Simulation summary

r2SCAN+DMFT at 600 K with a fixed double counting, paramagnetic, with an assumed rate for phonons predicts that chi-Fe5C2 has an electrical resistivity at 600 K from dynamical mean-field theory of 84 μΩ cm and a DMFT Seebeck coefficient at 600 K of 0.6 uV/K.
r2SCAN+rVV10 predicts that monoclinic Ge1 S1 Se1 (P2_1/c, #14) has a calculated band gap Eg of 2.0 eV.